Calculated properties

r²SCAN run on tetragonal yttrium rhodium palladium boride YRhPd₂B [P4/mmm] finished: average Bader volume per Y atom = 13.9 Å3, average Bader volume per Rh atom = 18.8 Å3, average Bader volume per Pd atom = 18.4 Å3, average Bader volume per B atom = 7.0 Å3
r²SCAN run on tetragonal Ir₂HfGa intermetallic [P4/mmm] finished: average Bader volume per Ir atom = 19.7 Å3, average Bader volume per Hf atom = 11.3 Å3, average Bader volume per Ga atom = 11.7 Å3
r²SCAN run on hexagonal BCa₃O₃Sb [P6₃/mmc] finished: average Bader volume per Ca atom = 13.6 Å3, average Bader volume per Sb atom = 57.5 Å3, average Bader volume per B atom = 1.6 Å3, average Bader volume per O atom = 15.2 Å3
r2SCAN+U run on rhombohedral cesium manganese fluoride Cs₄MnF₆ [R3̄c] finished: average Bader volume per Cs atom = 35.2 Å3, average Bader volume per Mn atom = 9.9 Å3, average Bader volume per F atom = 16.4 Å3
r²SCAN run on Cu11Ga3 [Amm2] finished: average Bader volume per Cu atom = 11.8 Å3, average Bader volume per Ga atom = 12.7 Å3
r2SCAN+U run on SrFe2F6 [C2/m] finished: average Bader volume per Sr atom = 17.7 Å3, average Bader volume per Fe atom = 9.7 Å3, average Bader volume per F atom = 15.9 Å3
r2SCAN+rVV10 run on monoclinic rubidium cerium cadmium selenide Rb₂Ce₂CdSe₆ [C2/m] finished: average Bader volume per Rb atom = 29.4 Å3, average Bader volume per Ce atom = 19.4 Å3, average Bader volume per Cd atom = 18.9 Å3, average Bader volume per Se atom = 38.2 Å3
r²SCAN run on hexagonal AmCO₅Rb [P6₃/mmc] finished: average Bader volume per Rb atom = 24.4 Å3, average Bader volume per Am atom = 15.4 Å3, average Bader volume per C atom = 3.3 Å3, average Bader volume per O atom = 15.5 Å3
r²SCAN run on monoclinic GeH₃O₈Y₃ [P2₁/m] finished: average Bader volume per Y atom = 12.3 Å3, average Bader volume per Ge atom = 7.1 Å3, average Bader volume per O atom = 13.8 Å3, average Bader volume per H atom = 1.9 Å3
r2SCAN+rVV10 run on tetragonal potassium lanthanum telluride KLaTe₄ [P4/nbm] finished: average Bader volume per K atom = 22.2 Å3, average Bader volume per La atom = 23.0 Å3, average Bader volume per Te atom = 42.0 Å3
r2SCAN+U run on orthorhombic manganese(III) arsenate [Cmmm] finished: average Bader volume per Mn atom = 7.8 Å3, average Bader volume per As atom = 6.0 Å3, average Bader volume per O atom = 11.7 Å3
r²SCAN run on tetragonal ScRh₄ZnAl₂ intermetallic [P4/mmm] finished: average Bader volume per Sc atom = 9.0 Å3, average Bader volume per Rh atom = 19.9 Å3, average Bader volume per Zn atom = 10.6 Å3, average Bader volume per Al atom = 6.2 Å3
r2SCAN+rVV10 run on orthorhombic cesium uranium telluride CsUTe₆ [Pnma] finished: average Bader volume per Cs atom = 39.7 Å3, average Bader volume per U atom = 21.3 Å3, average Bader volume per Te atom = 39.1 Å3
r2SCAN+rVV10 run on tetragonal holmium ruthenium bromide Ho₄RuBr₅ [P4₂/nnm] finished: average Bader volume per Ho atom = 17.5 Å3, average Bader volume per Ru atom = 31.3 Å3, average Bader volume per Br atom = 35.7 Å3
r²SCAN run on Th2Zn [I4/mcm] finished: average Bader volume per Th atom = 29.9 Å3, average Bader volume per Zn atom = 20.9 Å3
r²SCAN run on orthorhombic nickel diantimonide [Pnnm] finished: average Bader volume per Ni atom = 14.1 Å3, average Bader volume per Sb atom = 24.7 Å3